Calculated properties

A C atom (in C5H9N2, which has no bond to the surface; bonded to H and 2 N) of reacted 1,3-dimethylimidazol-2-ylidene (turned into C5H9N2 (with H from the slab, with no bond to the surface)) on hydroxylated α-cristobalite SiO2(101) (single silanols, 4.9 OH/nm²) (0.61 nm⁻² coverage) was studied in r²SCAN ΔSCF on r²SCAN+rVV10 geometries (remark: not checked against measurements; other products may be lower), where its core-level C 1s binding-energy shift (relative to C bonded to 2 N in gaseous IMe) equals 2.94 eV, its initial-state part of the C 1s shift (relative to C bonded to 2 N in gaseous IMe) equals 3.54 eV and its final-state (screening) part of the C 1s shift (relative to C bonded to 2 N in gaseous IMe) equals -0.60 eV. The reaction OH(surface) + 1/2 F2(g) → F(surface) + 1/2 O2(g) + 1/2 H2(g) on rearranged OH-terminated amorphous InGaZnO4 with 3.4 OH/nm² replaced by F (1.16 nm² slab cell) was studied in RPBE//r²SCAN+rVV10 (remark: not checked against measurements; one patch of a glass that a learned potential made), where its mean energy change of the reaction on going from zero to this coverage equals -0.68 eV. Within HSE06 on r²SCAN geometries, a Ga atom (bonded to 5 O; 3.95 Å from the defect) at interstitial H (charge -1; as a hydroxyl; nearest metals Ga at 2.4 Å, Ga at 2.7 Å, Ga at 2.8 Å, Ga at 2.9 Å and Ga at 3.1 Å) in amorphous-phase Ga2O3 (remark: such values missed their lab check; a learned potential made the glass; metals trap two of the electrons, and in HSE06 such forms are almost never as stable as charge +1) is found to have a nuclear quadrupole coupling constant C_Q of ⁷¹Ga of -17.4 MHz. Within rev-vdW-DF2//r²SCAN+rVV10, the ligand transfer Cl* + Zn(C2H5)2 → C2H5* + ZnCl(C2H5), which hands C2H5 to a top Cu atom (originally bonded to 4 Cl) on CuCl2(001) surface (1.67 nm² slab cell) (remark: not checked against measurements; a lower magnetic state may exist; its electronic state is in doubt; the product has a lower form) is found to have a ΔE (separated reactants → separated products) of -0.14 eV and an energy to desorb the gaseous product of 1.00 eV.